With r²SCAN, we obtain for interstitial N in amorphous Al3O3N (mean over sites) (remark: the same calculation in HSE06 failed its lab check in oxides; a learned potential made the glass) a (0/+) CTL above the VBM of 1.01 eV, an acceptor ionization energy (−/0) of 1.62 eV, a (2−/−) CTL above the VBM of 2.42 eV, a (3−/2−) CTL above the VBM of 2.12 eV, a (−/+) CTL above the VBM of 1.32 eV and a (2−/0) CTL above the VBM of 2.02 eV.
Calculations on amorphous Sb46As21Se33 with r2SCAN+rVV10 (remark: a learned potential made the glass) yield a harmonic c_V at 100 K of 0.196 kJ/(kg K), a harmonic c_V at 150 K of 0.224 kJ/(kg K), a harmonic c_V at 200 K of 0.237 kJ/(kg K), a harmonic c_V at 250 K of 0.243 kJ/(kg K), a harmonic c_V at room temperature of 0.246 kJ/(kg K) and a harmonic c_V at 400 K of 0.250 kJ/(kg K).
With r2SCAN+rVV10, we obtain for amorphous Zn75Si25 oxide (remark: a learned potential made the glass; this method failed its lab check; its conductivities tend to be low) an Allen–Feldman (AF) thermal conductivity at room temperature of 0.679 W/m·K and a thermal diffusivity at room temperature of 0.273 mm²/s.
With r2SCAN+rVV10, we obtain for glassy Zr–Ta–O (26.2 at.% Zr, 6.1 at.% Ta and 67.7 at.% O) (remark: a learned potential made the glass; this method failed its lab check; its conductivities tend to be low) a κ_AF(600 K) of 1.16 W/m·K.